DFT results

crystal & symmetry & case & functional & remark & result \\
\hline
trigonal ordered Sn$_{0.125}$Ge$_{0.75}$Si$_{0.125}$ & No. 156 & - & optB88-vdW & - & volume 25.3 Å³ per atom \\
tetragonal strontium iridium hydride Sr$_2$IrH$_5$ & No. 107 & - & HSE12s & - & volume 13.8 Å³ per atom \\
L12 MnNi3 & Pm-3m & -1.6% biaxial strain in the (001) plane & MEAM (force field) & - & lowest optical phonon at the zone centre (negative if imaginary) 210.2 cm⁻¹ \\
rhombohedral yttrium bismuth oxide Y$_6$BiO$_{12}$ & No. 148 & -3% biaxial strain in the (11-20) plane & PBEsol & without LO-TO splitting & highest zone-center phonon 652 cm⁻¹ \\
tetragonal scandium gallium nitride Sc$_2$GaN$_3$ & No. 139 & +2% biaxial strain in the (001) plane & WC & - & theoretical band gap 0.40 eV \\
orthorhombic Ti$_2$VZn intermetallic & No. 65 & - & SG4 & - & volume 14.9 Å³ per atom \\
monoclinic magnesium aluminum indium oxide Mg$_2$Al$_3$InO$_8$ & No. 8 & on the lattice of Mg2Al3GaO8 & PBEsol & - & static dielectric constant 13.3 \\
orthorhombic Hf$_3$Ti$_3$Mo$_2$WCu$_3$ & No. 44 & - & AM05 & doubtful: it includes the strain energy of another functional's geometry & energy of mixing from HfTiMoCu and HfTiWCu in the F-43m structure -1.03 meV/atom \\
tetragonal Cs$_2$TiBr$_5$I & No. 107 & -0.5% biaxial strain in the (110) plane & r2SCAN & - & lowest optical phonon at the zone centre (negative if imaginary) 29.96 cm⁻¹; mean electronic relative permittivity 3.767; long-wavelength refractive index (mean over directions) 1.941 \\
monoclinic cobalt indium silicide CoInSi & No. 11 & - & r2SCAN & - & density of states within about 0.2 eV of the Fermi level 0.515 states/eV per atom; shear modulus (Hill average) 60.79 GPa; Young's modulus (Hill average) 157.6 GPa; Poisson's ratio (Hill average) 0.296; longitudinal speed of sound in a polycrystal 5.375 km/s; transverse speed of sound in a polycrystal 2.891 km/s \\
tetragonal ScZrRuCo intermetallic & No. 99 & +2.4% biaxial strain in the (100) plane & optPBE-vdW & - & density of states within about 0.2 eV of the Fermi level 0.473 states/eV per atom; mean Fermi velocity 3.175 10⁵ m/s; energy relative to the unstrained cell 17.33 meV/atom; mean in-plane stress, positive in tension 6.756 GPa \\
monoclinic Be$_2$SnGeP$_2$As$_2$ & No. 5 & - & r2SCAN & - & volume 19.8 Å³ per atom \\